Computed values

Crystal; Case; Method; Remark; Result
bare Rh(111) substrate; ordered monolayer of the carboxylic acid C7HF5O2 (R-COOH → RCOO* + ½ H2, R = pentafluorophenyl); optB88-vdW on rev-vdW-DF2 geometries; this kind of calculation missed its lab check; most stable coverage by energy per molecule (among 2.68, 3.22 and 4.02) 4.02 molecules/nm²
bare Pd(111); ordered monolayer of the phosphonic acid C6H7O3P (R-PO(OH)2 → RPO3H* + ½ H2, R = phenyl); optB88-vdW on rev-vdW-DF2 geometries; "this kind of calculation missed its lab check; r2SCAN+rVV10's magnetism here may be an artefact; at one density or more, without spin, though the layer may be magnetic"; most stable coverage by energy per molecule (among 3.81, 4.36 and 5.09) 3.81 molecules/nm²
bare rutile SnO2(110); ordered monolayer of the carboxylic acid C13H23F3O2 (R-COOH → RCOO* + H*, R = 12,12,12-trifluorododecyl, H* on a surface anion); r2SCAN+rVV10 on rev-vdW-DF2 geometries; "this kind of calculation missed its lab check; sensitive to the slab's thickness; at one density or more, not every molecule is bonded to the surface; at one density or more, protons moved, so the layer isn't quite the equation's product"; most stable coverage by energy per molecule (among 2.33, 3.11 and 4.66) 2.33 molecules/nm²
bare RuAl(110); ordered monolayer of the phosphonic acid C4H11O3P (R-PO(OH)2 → RPO3* + H2, R = butyl); BEEF-vdW on rev-vdW-DF2 geometries; "this kind of calculation missed its lab check; r2SCAN+rVV10's magnetism here may be an artefact; at one density or more, the molecules pull a cation off the surface, and may etch it"; energetically most favourable coverage on a per-molecule basis, of 3.19 and 3.99 3.19 molecules/nm²
uncoated θ-TaN(0001) whose outermost layer is Ta; ordered monolayer of the amine C12H27N (R-NH2 → RNH2*, R = dodecyl); optB88-vdW on rev-vdW-DF2 geometries; this kind of calculation missed its lab check; most stable coverage by energy per molecule (among 3.84, 4.48 and 5.38) 3.84 molecules/nm²
bare monoclinic HfO2(001); ordered monolayer of the carboxylic acid C12H22O2 (R-COOH → RCOO* + H*, R = undec-10-enyl, H* on a surface anion); optB88-vdW on rev-vdW-DF2 geometries; "this kind of calculation missed its lab check; at one density or more, includes a rearrangement of the surface"; energetically most favourable coverage on a per-molecule basis, of 2.53 and 3.79 2.53 molecules/nm²
bare m-ZrO2(001) surface; ordered monolayer of the alcohol C4H10O (R-OH → RO* + H*, R = butyl, H* on a surface anion); optB88-vdW on rev-vdW-DF2 geometries; this kind of calculation missed its lab check; energetically most favourable coverage on a per-molecule basis, of 2.48 and 3.73 2.48 molecules/nm²
bare Al(111) substrate; ordered monolayer of the sulfonic acid C10H5F17O3S (R-SO3H → RSO3* + ½ H2, R = 1H,1H,2H,2H-perfluorodecyl); BEEF-vdW on rev-vdW-DF2 geometries; this kind of calculation missed its lab check; most stable coverage by energy per molecule (among 2.42, 2.9 and 3.63) 3.63 molecules/nm²
bare Mo(110) substrate; ordered monolayer of the sulfonic acid C10H5F17O3S (R-SO3H → RSO3* + ½ H2, R = 1H,1H,2H,2H-perfluorodecyl); r2SCAN+rVV10 on rev-vdW-DF2 geometries; this kind of calculation missed its lab check; most stable coverage by energy per molecule (among 2.38, 2.86 and 3.58) 2.86 molecules/nm²
bare Ta(110) substrate; ordered monolayer of the carboxylic acid C12H22O2 (R-COOH → RCOO* + ½ H2, R = undec-10-enyl); optB88-vdW on rev-vdW-DF2 geometries; "this kind of calculation missed its lab check; at one density or more, a carboxylate has bent over, and binds through its carbon too"; most stable coverage by energy per molecule (among 3.72, 4.35 and 5.21) 3.72 molecules/nm²
bare Pt(111) substrate; ordered monolayer of the alkyne C20H38 (R-C≡CH → RCC* + ½ H2, R = octadecyl); r2SCAN+rVV10 on rev-vdW-DF2 geometries; "this kind of calculation missed its lab check; at one density or more, includes a rearrangement of the surface"; most stable coverage by energy per molecule (among 3.75, 4.28 and 5) 3.75 molecules/nm²
bare Ag(111) substrate; ordered monolayer of the carboxylic acid C12H24O2 (R-COOH → RCOO* + ½ H2, R = undecyl); optB88-vdW on rev-vdW-DF2 geometries; this kind of calculation missed its lab check; most stable coverage by energy per molecule (among 3.97, 4.63 and 5.56) 5.56 molecules/nm²
bare (110)-oriented NiAl surface; ordered monolayer of the phosphonic acid C11H25O4P (R-PO(OH)2 → RPO3H* + ½ H2, R = 11-hydroxyundecyl); rev-vdW-DF2; this kind of calculation missed its lab check; energetically most favourable coverage on a per-molecule basis, of 3.46 and 4.33 4.33 molecules/nm²
H/Ge(111) (1 ML, on-top sites); ordered monolayer of the alkene C10H20 (Ge-H* + R-CH=CH2 → Ge-CH2CH2R*, R = octyl); rev-vdW-DF2; this kind of calculation missed its lab check; energetically most favourable coverage on a per-molecule basis, of 3.61 and 4.81 4.81 molecules/nm²
bare W(110) substrate; ordered monolayer of the carboxylic acid C8H8O2 (R-COOH → RCOO* + ½ H2, R = benzyl); BEEF-vdW on rev-vdW-DF2 geometries; "this kind of calculation missed its lab check; at one density or more, a carboxylate has bent over, and binds through its carbon too"; most stable coverage by energy per molecule (among 3.54, 4.04 and 4.72) 3.54 molecules/nm²
bare (10-10)-oriented AlN surface; ordered monolayer of the phosphonic acid C6H2F5O3P (R-PO(OH)2 → RPO3H* + H*, R = pentafluorophenyl, H* on a surface anion); r2SCAN+rVV10 on rev-vdW-DF2 geometries; "this kind of calculation missed its lab check; at one density or more, protons moved, so the layer isn't quite the equation's product; at one density or more, the molecules pull a cation off the surface, and may etch it"; most stable coverage by energy per molecule (among 2.59, 3.24 and 4.32) 3.24 molecules/nm²